Simulation summary

HCl/hydroxylated m-ZrO2(001), bridging OH density 7.5 nm⁻², molecularly adsorbed at 0.93 per nm² | r2SCAN+rVV10 (remark: not checked against measurements; at best metastable, as a reacted form is lower in r2SCAN+rVV10) | adsorption energy (negative if bound) -0.42 eV
Co/Si-terminated CoSi(100) with adsorbed CH3NCH2CHN(CH2)CH3 | rev-vdW-DF2 (remark: this method missed its lab check) | formation energy (against CH4(g), NH3(g) and H2(g)) 4.18 eV
dissociative electron capture by gaseous MoBr2(CO) to give MoBr(CO) + Br⁻ | B2GP-PLYP-D3(BJ)//ωB97X-D3(BJ) (remark: not checked against measurements) | thermochemical threshold energy at 0 K -0.20 eV
HF attack on a Zr(OH)3-OZr(OH)3 cluster representing ZrO2 with Zr–O bond rupture in aqueous medium, 3 additional explicit waters, etchant concentration 1 mol L⁻¹, via initial coordination of the entering ligand to the metal, not the lowest route located | LC-ωPBE-D3(BJ)/SMD//B3LYP-D4 (remark: this method missed its lab check; the metal has fewer neighbors than in many solids, so may react far more easily than its film; the metal may hold too few waters; ωB97M-V's barriers on metals are below measured ones; forms with a further bridge, which can be much lower, were left out) | Gibbs energy barrier at 25 °C (largest rise from the reactants or any minimum reached first) 54.1 kJ/mol